r²SCAN-D4/SMD//B3LYP-D4 gives the aqueous Ge(OH)$_{3}$-OGe(OH)$_{3}$ + H$_{3}$PO$_{4}$ reaction (Ge–O cleavage, GeO$_{2}$ cluster model) (explicit solvation by 6 further H2O, 1 mol dm⁻³ etchant, by an associative mechanism) (remark: this method missed its lab check; B3LYP-D4 and ωB97M-V disagree, so the saddle may be misplaced) a Gibbs energy barrier at 25 °C (largest rise from the reactants or any minimum reached first) of 32.9 kJ/mol and a log10 of the Eyring rate per bond in s⁻¹ (25 °C, 1 mol/L of etchant) of 7.0. r²SCAN-D4/SMD//B3LYP-D4 predicts that the reaction of ClO⁻ with SiH(OH)-Si in aqueous solution (Si-Si bond oxidation, (100)-like edge of a Si10 cage cluster capped with H) (with 3 extra water molecules treated explicitly, 1 mol L⁻¹ etchant, oxidation via a multistep mechanism) (remark: this method missed its lab check; only the oxidant's O transfer was searched, and its Cl transfer may be much faster) has a Gibbs energy barrier at 25 °C (largest rise from the reactants or any minimum reached first) of 34.3 kJ/mol and a log10 of the Eyring rate per bond in s⁻¹ (25 °C, 1 mol/L of etchant) of 6.8. ωB97M-V/C-PCM//B3LYP-D4 gives Si–H bond cleavage in the silicon cluster model Si(SiH$_{3}$)$_{3}$-H by HF$_{2}$⁻ in aqueous solution (etchant 1 mol dm⁻³, 1 additional explicit solvent water, associative mechanism) (remark: this method missed its lab check; rough, as its top isn't a saddle; with so few waters the barrier may be far off) a Gibbs energy barrier at 25 °C (largest rise from the reactants or any minimum reached first) of 93.8 kJ/mol and a log10 of the Eyring rate per bond in s⁻¹ (25 °C, 1 mol/L of etchant) of -3.6. r²SCAN-D4/SMD//B3LYP-D4 predicts that Si–C bond breaking by OH⁻ ions in aqueous solution for SiF$_{3}$–CH$_{2}$Cl, a cluster model of an unexposed or plasma-treated low-k dielectric film (explicit solvation by 3 further H2O, 1 mol dm⁻³ etchant, by an associative mechanism) (remark: this method missed its lab check) has a Gibbs energy barrier at 25 °C (largest rise from the reactants or any minimum reached first) of 111.6 kJ/mol and a log10 of the Eyring rate per bond in s⁻¹ (25 °C, 1 mol/L of etchant) of -6.8. ωB97M-V/SMD//B3LYP-D4 predicts that low-k organosilicate cluster model Si(CH$_{3}$)$_{2}$O(SiH$_{2}$O) (ring), Si-O bond of Si(CH$_{3}$)$_{2}$-O, aqueous cleavage by H$_{3}$PO$_{4}$ (explicit solvation by 3 further H2O, 1 mol dm⁻³ etchant, by an associative mechanism) (remark: this method missed its lab check) has a Gibbs energy barrier at 25 °C (largest rise from the reactants or any minimum reached first) of 53.3 kJ/mol, a log10 of the Eyring rate per bond in s⁻¹ (25 °C, 1 mol/L of etchant) of 3.5 and a log10 of the second-order Eyring rate constant per bond in L mol⁻¹ s⁻¹ (25 °C, dilute limit) of 3.5. ωB97M-V/SMD//B3LYP-D4 predicts that the aqueous cleavage of the Si-N bond of Si(NH2)2(OH)-NH2 (a cluster model of silicon nitride) by water (helped by NH3) (3 further explicit waters, etchant at 1 mol/L, an alternative to the lowest path found, associative path) (remark: this method missed its lab check; ωB97M-V's Si-N barriers are far below those from measured etch rates) has a Gibbs energy barrier at 25 °C (largest rise from the reactants or any minimum reached first) of 61.2 kJ/mol. r²SCAN-D4/SMD//B3LYP-D4 gives Sn–O bond cleavage by HCl in the tin silicate cluster model SnF$_{3}$-OSi(OH)$_{3}$ in aqueous solution (route starting with metal binding of the new group, in 1 M pre-associated etchant with 3 extra explicit solvent waters) (remark: this method missed its lab check; the metal has fewer neighbors than in many solids, so may react far more easily than its film; the metal may hold too few waters; ωB97M-V's barriers on metals are below measured ones; forms with a further bridge, which can be much lower, were left out) a Gibbs energy barrier at 25 °C (largest rise from the reactants or any minimum reached first) of 49.3 kJ/mol and a log10 of the Eyring rate per bond in s⁻¹ (25 °C, 1 mol/L of preassociated etchant) of 4.1. ωB97M-V/SMD//B3LYP-D4 predicts that the aqueous cleavage of the Ge-Si bond of GeH(SiH3)2-SiH3 (a cluster model of SiGe) by NH2O⁻ (3 further explicit waters, etchant at 1 mol/L, direct path with no adduct) (remark: this method missed its lab check; ωB97M-V's barriers for Ge and SiGe are far above those from measured etch rates) has a Gibbs energy barrier at 25 °C (largest rise from the reactants or any minimum reached first) of 132.5 kJ/mol, a log10 of the Eyring rate per bond in s⁻¹ (25 °C, 1 mol/L of etchant) of -10.4 and a log10 of the second-order Eyring rate constant per bond in L mol⁻¹ s⁻¹ (25 °C, dilute limit) of -10.4. ωB97M-V/C-PCM//B3LYP-D4 gives Ge–Si scission in SiGe by F⁻(aq) with NH$_{4}$⁺(aq) (cluster model: GeH(SiH$_{3}$)(OH)-SiH$_{3}$) (3 extra explicit H2O, [preassociated etchant] = 1 M, direct route, no adduct) (remark: this method missed its lab check; rough, as its top isn't a saddle; ωB97M-V's barriers for Ge and SiGe are far above those from measured etch rates) a Gibbs energy barrier at 25 °C (largest rise from the reactants or any minimum reached first) of 131.6 kJ/mol and a log10 of the Eyring rate per bond in s⁻¹ (25 °C, 1 mol/L of preassociated etchant) of -10.3. PBE0-D3(BJ)/SMD//B3LYP-D4 predicts that the aqueous cleavage of the Si-O bond of Si(OH)3-OSO2OH (a cluster model of SiO2 in sulfuric acid) by HO2⁻ (keeping its O-O bond) (explicit solvation by 3 further H2O, 1 mol dm⁻³ etchant, by an associative mechanism) (remark: this method missed its lab check) has a Gibbs energy barrier at 25 °C (largest rise from the reactants or any minimum reached first) of 49.9 kJ/mol and a log10 of the Eyring rate per bond in s⁻¹ (25 °C, 1 mol/L of etchant) of 4.1. ωB97M-V/C-PCM//B3LYP-D4 gives the aqueous cleavage of the Si-O bond of Si(OH)3-OSi(OSiH3)3 (a cluster model of SiO2) by HF2⁻ (3 further explicit waters, etchant at 1 mol/L, an alternative to the lowest path found, associative path) (remark: this method missed its lab check) a Gibbs energy barrier at 25 °C (largest rise from the reactants or any minimum reached first) of 60.2 kJ/mol. r²SCAN-D4/SMD//B3LYP-D4 predicts that the aqueous Cd(OH)(H$_{2}$O)$_{2}$-SH + HF reaction (Cd–S cleavage, CdS cluster model) (3 additional explicit water molecules, 1 M etchant, pathway in which the metal first binds the incoming group) (remark: this method missed its lab check; the metal has fewer neighbors than in many solids, so may react far more easily than its film; the metal may hold too few waters; ωB97M-V's barriers on metals are below measured ones) has a Gibbs energy barrier at 25 °C (largest rise from the reactants or any minimum reached first) of 60.8 kJ/mol and a log10 of the Eyring rate per bond in s⁻¹ (25 °C, 1 mol/L of etchant) of 2.1. LC-ωPBE-D3(BJ)/SMD//B3LYP-D4 gives the aqueous cleavage of the Sn-O bond of Sn(OH)3-OGa(OH)2(H2O) (a cluster model of an oxide of In, Ga, Zn or Sn, such as IGZO or ITO) by HF2⁻ (3 further explicit waters, etchant at 1 mol/L, a path on which the metal first binds the new group) (remark: this method missed its lab check; the metal has fewer neighbors than in many solids, so may react far more easily than its film; the metal may hold too few waters; ωB97M-V's barriers on metals are below measured ones; forms with a further bridge, which can be much lower, were left out) a Gibbs energy barrier at 25 °C (largest rise from the reactants or any minimum reached first) of 37.7 kJ/mol and a log10 of the Eyring rate per bond in s⁻¹ (25 °C, 1 mol/L of etchant) of 6.2. LC-ωPBE-D3(BJ)/SMD//B3LYP-D4 gives the aqueous cleavage of the Si-Si bond of Si(NH2)3-SiH3 (a cluster model of silicon-rich nitride) by water (3 additional explicit water molecules, pure water, associative pathway, not the lowest one found) (remark: this method missed its lab check) a Gibbs energy barrier at 25 °C (largest rise from the reactants or any minimum reached first) of 79.0 kJ/mol. LC-ωPBE-D3(BJ)/SMD//B3LYP-D4 predicts that the splitting of ScF$_{2}$(H$_{2}$O)-OSc(OH)$_{2}$(H$_{2}$O) (Sc$_{2}$O$_{3}$ model cluster) at the Sc–O bond by H$_{2}$O$_{2}$ (its O–O bond remaining unbroken) under aqueous conditions (3 additional explicit water molecules, 1 M etchant, pathway in which the metal first binds the incoming group) (remark: this method missed its lab check; the metal has fewer neighbors than in many solids, so may react far more easily than its film; the metal may hold too few waters; ωB97M-V's barriers on metals are below measured ones; forms with a further bridge, which can be much lower, were left out) has a Gibbs energy barrier at 25 °C (largest rise from the reactants or any minimum reached first) of 43.4 kJ/mol and a log10 of the Eyring rate per bond in s⁻¹ (25 °C, 1 mol/L of etchant) of 5.2. ωB97M-V/C-PCM//B3LYP-D4 gives the aqueous cleavage of the Si-Si bond of SiH3-SiH3 (a cluster model of silicon) by water (2 further explicit waters, in pure water, direct path with no adduct) (remark: this method missed its lab check) a Gibbs energy barrier at 25 °C (largest rise from the reactants or any minimum reached first) of 155.6 kJ/mol and a log10 of the Eyring rate per bond in s⁻¹ (25 °C, in pure water) of -14.5. ωB97M-V/SMD//B3LYP-D4 gives the splitting of Sn(OH)$_{3}$-OSn(OH)$_{3}$ (SnO$_{2}$ model cluster) at the Sn–O bond by H$_{2}$O$_{2}$ (its O–O bond remaining unbroken) under aqueous conditions (extra explicit H2O: 3, etchant: 1 mol/L, path: alternative to lowest found, mechanism: metal binds incoming group first) (remark: this method missed its lab check; rough, as a constrained structure stands in for a saddle; the metal has fewer neighbors than in many solids, so may react far more easily than its film; the metal may hold too few waters; ωB97M-V's barriers on metals are below measured ones; forms with a further bridge, which can be much lower, were left out) a Gibbs energy barrier at 25 °C (largest rise from the reactants or any minimum reached first) of 43.8 kJ/mol. ωB97M-V/C-PCM//B3LYP-D4 predicts that the aqueous cleavage of the Sn-O bond of Sn(CH3)(OH)2-OSn(OH)2CH3 (a cluster model of a tin-oxo resist) by two HF (3 additional explicit water molecules, 1 M pre-associated etchant, alternative to the lowest pathway found, incoming group binds to the metal first) (remark: this method missed its lab check; the metal has fewer neighbors than in many solids, so may react far more easily than its film; the metal may hold too few waters; ωB97M-V's barriers on metals are below measured ones; forms with a further bridge, which can be much lower, were left out) has a Gibbs energy barrier at 25 °C (largest rise from the reactants or any minimum reached first) of 46.0 kJ/mol. ωB97M-V/C-PCM//B3LYP-D4 predicts that the aqueous cleavage of the Si-O bond of Si(CH3)(OH)2-OSiH3 (a cluster model of a low-k organosilicate) by OH⁻ (2 further explicit waters, etchant at 1 mol/L, associative path) (remark: this method missed its lab check) has a Gibbs energy barrier at 25 °C (largest rise from the reactants or any minimum reached first) of 47.9 kJ/mol and a log10 of the Eyring rate per bond in s⁻¹ (25 °C, 1 mol/L of etchant) of 4.4. r²SCAN-D4/SMD//B3LYP-D4 gives the Si–C cleavage reaction of SiF$_{3}$-CH$_{2}$CH$_{2}$SiH$_{3}$ (a cluster modeling SiC or SiCO) with HF in water (explicit solvation by 3 further H2O, 1 mol dm⁻³ etchant, by an associative mechanism) (remark: this method missed its lab check) a Gibbs energy barrier at 25 °C (largest rise from the reactants or any minimum reached first) of 118.7 kJ/mol and a log10 of the Eyring rate per bond in s⁻¹ (25 °C, 1 mol/L of etchant) of -8.0. ωB97M-V/C-PCM//B3LYP-D4 gives the aqueous Ga(NH$_{2}$)$_{2}$(NH$_{3}$)-NHGa(NH$_{2}$)$_{2}$(NH$_{3}$) + HF reaction (Ga–N cleavage, GaN cluster model) (extra explicit H2O: 3, etchant: 1 mol/L, path: alternative to lowest found, mechanism: metal binds incoming group first) (remark: this method missed its lab check; the metal has fewer neighbors than in many solids, so may react far more easily than its film; the metal may hold too few waters; ωB97M-V's barriers on metals are below measured ones; forms with a further bridge, which can be much lower, were left out) a Gibbs energy barrier at 25 °C (largest rise from the reactants or any minimum reached first) of 70.0 kJ/mol. r²SCAN-D4/SMD//B3LYP-D4 predicts that the NH$_{3}$-assisted aqueous-phase reaction GeH$_{2}$(OH)-GeH$_{3}$ + H2O (Ge–Ge cleavage, Ge cluster model) (explicit solvation by 3 further H2O, 1 mol dm⁻³ etchant, by an associative mechanism) (remark: this method missed its lab check; ωB97M-V's barriers for Ge and SiGe are far above those from measured etch rates) has a Gibbs energy barrier at 25 °C (largest rise from the reactants or any minimum reached first) of 98.5 kJ/mol and a log10 of the Eyring rate per bond in s⁻¹ (25 °C, 1 mol/L of etchant) of -4.5. ωB97M-V/C-PCM//B3LYP-D4 predicts that Si–Si bond breaking by F⁻ attack on SiH$_{2}$(SiH$_{3}$)-SiH$_{3}$ in water (cluster model for Si) (no extra explicit H2O, [etchant] = 1 M, associative mechanism) (remark: this method missed its lab check; rough, as its top isn't a saddle; with so few waters the barrier may be far off) has a Gibbs energy barrier at 25 °C (largest rise from the reactants or any minimum reached first) of 52.2 kJ/mol and a log10 of the Eyring rate per bond in s⁻¹ (25 °C, 1 mol/L of etchant) of 3.7. r²SCAN-D4/SMD//B3LYP-D4 predicts that Si-Si back-bond oxidation of edge SiHF-Si on an H-saturated Si10 cluster mimicking a (100) silicon face, by H$_{2}$O$_{2}$ and HF in water (3 additional explicit water molecules, 1 M preassociated etchant, stepwise oxidation) (remark: this method missed its lab check) has a Gibbs energy barrier at 25 °C (largest rise from the reactants or any minimum reached first) of 45.2 kJ/mol and a log10 of the Eyring rate per bond in s⁻¹ (25 °C, 1 mol/L of preassociated etchant) of 4.9.